DFT results

With DFT-r2SCAN, we obtain for AgCo3Pd2Se8 (R3m, no. 160) a shear modulus of 25.1 GPa, a Young's modulus of elasticity of 69.3 GPa, a Poisson ratio (ν) of 0.38, a calculated density of 6.95 g cm⁻³, an incompressibility K of 94.6 GPa and a universal anisotropy of 0.14.

With DFT-r2SCAN, we obtain for RuPt3 (P4/nmm, no. 129) a shear modulus of 90.9 GPa, a Young's modulus of elasticity of 247 GPa, a Poisson ratio (ν) of 0.36, a calculated density of 19.2 g cm⁻³, an incompressibility K of 286 GPa and a universal anisotropy of 0.60.

With r²SCAN+U, we obtain for BaV(BO3)2 (R-3, no. 148) a shear modulus of 46.8 GPa, a Young's modulus of elasticity of 123 GPa, a Poisson ratio (ν) of 0.31, a calculated density of 4.30 g cm⁻³, an incompressibility K of 85.3 GPa and a universal anisotropy of 4.6.

With DFT-r2SCAN, we obtain for lithium lanthanum polyphosphate (LiLaP4O12) (C2/c, no. 15) a shear modulus of 32.3 GPa, a Young's modulus of elasticity of 81.2 GPa, a Poisson ratio (ν) of 0.26, a calculated density of 3.26 g cm⁻³, an incompressibility K of 53.6 GPa and a universal anisotropy of 0.66.

With DFT-r2SCAN, we obtain for BaWTeO5F2 (P21/c) a shear modulus of 21.8 GPa, a Young's modulus of elasticity of 56.1 GPa, a Poisson ratio (ν) of 0.29, a calculated density of 6.17 g cm⁻³, an incompressibility K of 40.5 GPa and a universal anisotropy of 2.1.

Calculations on calcium aluminum silicon nitride (CaAlSiN3) (P21, no. 4) with DFT-r2SCAN yield a shear modulus of 101 GPa, a Young's modulus of elasticity of 256 GPa, a Poisson ratio (ν) of 0.27, a calculated density of 3.25 g cm⁻³, an incompressibility K of 182 GPa and a universal anisotropy of 0.29. In the lab, CaAlSiN3 (Cmc21) shows a density of 3.26 g/cm³ (Eu2+-activated phosphor).

Calculations on ordered Mg0.5Zn0.5Ag3 (P-6m2, no. 187) with DFT-r2SCAN yield a shear modulus of 27.5 GPa, a Young's modulus of elasticity of 75.3 GPa, a Poisson ratio (ν) of 0.37, a calculated density of 9.03 g cm⁻³, an incompressibility K of 95.6 GPa and a universal anisotropy of 0.65.

With DFT-r2SCAN, we obtain for Ta2VRu (Fm-3m, no. 225) a shear modulus of 100 GPa, a Young's modulus of elasticity of 263 GPa, a Poisson ratio (ν) of 0.31, a calculated density of 13.7 g cm⁻³, an incompressibility K of 232 GPa and a universal anisotropy of 0.20.

With DFT-r2SCAN, we obtain for Sr4Nb2O9 (P-1, no. 2) a shear modulus of 52.9 GPa, a Young's modulus of elasticity of 138 GPa, a Poisson ratio (ν) of 0.30, a calculated density of 5.21 g cm⁻³, an incompressibility K of 116 GPa and a universal anisotropy of 0.70.

With DFT-r2SCAN, we obtain for Y2MoCoSi2C (Cm, no. 8) a shear modulus of 63.5 GPa, a Young's modulus of elasticity of 163 GPa, a Poisson ratio (ν) of 0.29, a calculated density of 5.75 g cm⁻³, an incompressibility K of 127 GPa and a universal anisotropy of 1.0.

Calculations on dipalladium silicide (Pd2Si) (R-3m, no. 166) with DFT-r2SCAN yield a shear modulus of 56.2 GPa, a Young's modulus of elasticity of 151 GPa, a Poisson ratio (ν) of 0.34, a calculated density of 9.00 g cm⁻³, an incompressibility K of 150 GPa and a universal anisotropy of 0.96. Measurements on Pd2Si (P-62m) find a density of 9.59 g/cm³.

Calculations on La4AgAl3 (P4/mmm, no. 123) with DFT-r2SCAN yield a shear modulus of 21.1 GPa, a Young's modulus of elasticity of 55.7 GPa, a Poisson ratio (ν) of 0.32, a calculated density of 5.59 g cm⁻³, an incompressibility K of 50.2 GPa and a universal anisotropy of 5.7.